Computed values

DFT (LDA) run on face-centered cubic ruthenium metal finished: elastic tensor component C44 = 273.3 GPa, Hill-averaged Poisson ratio = 0.256, isotropic aggregate V_P = 7.032 km s⁻¹, S-wave velocity of the polycrystalline material = 4.028 km s⁻¹, elastic-constant Debye temperature T_D = 565.4 K; vs measured: Ru (hcp, P63/mmc): Poisson's ratio 0.25 (298 K, annealed), longitudinal speed of sound 6530 m/s (293 K), transverse speed of sound 3740 m/s, or 3.74 km/s; Ru (hexagonal, P63/mmc): Debye temperature 600 K
PET-MAD-S 1.6 (machine-learned potential) run on AlGa2As2Sb (I-4m2) finished: elastic tensor component C44 = 49.18 GPa, Hill-averaged Poisson ratio = 0.247, estimated Vickers hardness (empirical correlation) = 5.678 GPa, isotropic aggregate V_P = 4.786 km s⁻¹, S-wave velocity of the polycrystalline material = 2.773 km s⁻¹, elastic-constant Debye temperature T_D = 314.2 K
DFT-PBEsol run on rock-salt ZrN (Fm-3m) finished: elastic tensor component C44 = 129.0 GPa; vs measured: C44 138 GPa (rock salt)
MACE-MPA-0 (machine-learned potential) run on InPbO2 (P4/mmm) finished: elastic tensor component C44 = 24.99 GPa, Hill-averaged Poisson ratio = 0.312, isotropic aggregate V_P = 3.551 km s⁻¹, S-wave velocity of the polycrystalline material = 1.855 km s⁻¹, elastic-constant Debye temperature T_D = 240.3 K
SevenNet-l3i5 (machine-learned potential) run on Sc2TiAlO6 (P4/mmm) finished: elastic tensor component C44 = 69.67 GPa, Hill-averaged Poisson ratio = 0.314, isotropic aggregate V_P = 8.589 km s⁻¹, S-wave velocity of the polycrystalline material = 4.473 km s⁻¹, elastic-constant Debye temperature T_D = 678.9 K
MACE-MPA-0 (machine-learned potential) run on Al4Ge (R-3m) finished: elastic tensor component C44 = 17.08 GPa
MACE-MPA-0 (machine-learned potential) run on CrInO3 (R3c) finished: elastic tensor component C44 = 84.96 GPa
SevenNet-l3i5 (machine-learned potential) run on Mn2FeNi (P4/mmm) (remark: doubtful: it relaxed to a cell whose proportions differ from the given one's by over 8%) finished: elastic tensor component C44 = 99.21 GPa, Hill-averaged Poisson ratio = 0.304
PET-OMat-S (machine-learned potential) run on Cu6P3As (R-3m) finished: elastic tensor component C44 = 21.49 GPa
GFN1-xTB (tight binding) run on ZrSi5N8 (I-4) (remark: doubtful: the cell is unstable against strain in DFT) finished: elastic tensor component C44 = 74.84 GPa
SevenNet-0 (machine-learned potential) run on Cd3SSeTe (P3m1), on the lattice of Hg3SSeTe finished: elastic tensor component C44 = 10.60 GPa, Hill-averaged Poisson ratio = 0.347, isotropic aggregate V_P = 3.166 km s⁻¹, S-wave velocity of the polycrystalline material = 1.533 km s⁻¹, elastic-constant Debye temperature T_D = 162.3 K
GFN1-xTB (tight binding) run on AlGaInAs3 (P3m1) finished: elastic tensor component C44 = 13.74 GPa